Computed values

* ZnHfTa2O8 (space group P-421m): HSE06 E_form -2.87 eV per atom
* YScSi (space group I4/mmm): r2SCAN E_form -0.74 eV per atom
* Ta14AuS2 (space group R-3): r2SCAN E_form -0.29 eV per atom
* Ca15OsO16 (space group P4/mmm): r2SCAN E_form -2.98 eV per atom
* CoCu12 (space group Im-3): PBEsol E_form 0.15 eV per atom
* CdAl2S4 (space group Pnma): r2SCAN E_form -1.13 eV per atom
* TiNi2Pt10Zn3 (space group P4/mmm): r2SCAN E_form -0.52 eV per atom
* MnFe3N4 (space group Pmc21): r2SCAN E_form -0.20 eV per atom
* Lu2Cr3O12 (space group Fddd): r2SCAN E_form -2.44 eV per atom
* YCo (space group Pm-3m): r2SCAN E_form -0.09 eV per atom
* LiZnCl3 (space group R-3): HSE06 E_form -1.51 eV per atom
* Mg3Rh4Pd2Ga2Sb (space group I4/mmm): PBEsol E_form -0.57 eV per atom
* AgSnF6 (space group P-1): r2SCAN E_form -2.17 eV per atom
* La3GaTe2 (space group Fddd): r²SCAN+rVV10 E_form -1.45 eV per atom
* In5Bi2Te (space group Cm): r²SCAN+rVV10 E_form -0.09 eV per atom
* Ba2Sr4Y3W6N18 (space group I4/mmm): r2SCAN E_form -1.19 eV per atom